{"compound": "Al4HfZrC5", "space_group": "R3m, #160", "method": "DFT-PBE", "heat of formation [eV/atom]": -0.44}